[r²SCAN] delta-Pd2Al3 (P-3m1), +2% biaxial strain in the (11-20) plane: lowest optical phonon at the zone centre (negative if imaginary) = 135.2 cm⁻¹
[r²SCAN] Li2AlIrO4 (P2/m), +1% biaxial strain in the (100) plane: lowest optical phonon at the zone centre (negative if imaginary) = 120.2 cm⁻¹, mean electronic relative permittivity = 4.173, long-wavelength refractive index (mean over directions) = 2.043
[PBEsol+U] O10SbTaV2 (#38): lowest optical phonon at the zone centre (negative if imaginary) = 35.38 cm⁻¹, mean electronic relative permittivity = 5.050, long-wavelength refractive index (mean over directions) = 2.247
[r²SCAN] Ir2O8TiV (#71): lowest optical phonon at the zone centre (negative if imaginary) = 71.05 cm⁻¹
[HSE] CuNiSb2 (#164), -1% biaxial strain in the (11-20) plane: lowest optical phonon at the zone centre (negative if imaginary) = 111.6 cm⁻¹
[HSE] ZnO (F-43m), -1.6% uniaxial strain along [110]: lowest optical phonon at the zone centre (negative if imaginary) = 387.0 cm⁻¹
[GGA-PBEsol] Ag3BiS4 (#12): lowest optical phonon at the zone centre (negative if imaginary) = 36.34 cm⁻¹
[r²SCAN] Au4In7Pd (#215): lowest optical phonon at the zone centre (negative if imaginary) = 11.19 cm⁻¹
[HSE] LiSrP (P-6m2), +2.4% biaxial strain in the (11-20) plane: lowest optical phonon at the zone centre (negative if imaginary) = 112.5 cm⁻¹
[GGA-PBEsol] K4NiP2S8 (#2): lowest optical phonon at the zone centre (negative if imaginary) = 35.81 cm⁻¹
[HSE] ZnInF6 (R-3), +3.6% shear strain between [0001] and [1-100]: lowest optical phonon at the zone centre (negative if imaginary) = 38.27 cm⁻¹
[DFT-LDA] SnSO (P21212): lowest optical phonon at the zone centre (negative if imaginary) = 40.79 cm⁻¹
[SevenNet-0 (machine-learned potential)] AlMoNbTi (#99): lowest optical phonon at the zone centre (negative if imaginary) = 118.8 cm⁻¹
[GGA-PBEsol] AsCuOSi (#160): lowest optical phonon at the zone centre (negative if imaginary) = 26.29 cm⁻¹
[r²SCAN] BSb (#136): lowest optical phonon at the zone centre (negative if imaginary) = 32.09 cm⁻¹
[GGA-PBEsol] Fe2CoPtNi2 (P4mm), -1.6% biaxial strain in the (110) plane: lowest optical phonon at the zone centre (negative if imaginary) = 80.29 cm⁻¹